Within HSE06 on r²SCAN geometries, a Ga atom (bonded to 4 O; 3.63 Å from the defect) at interstitial H (charge -1; as H on metal; nearest metals Zn at 1.7 Å, Ga at 1.7 Å, Zn at 2.7 Å, Ga at 3.2 Å and Ga at 3.2 Å) in non-crystalline InGaZnO4 (remark: such values missed their lab check; a learned potential made the glass; usually not the lowest form at this charge) is found to have a NQCC C_Q for Ga-71 of 22.5 MHz.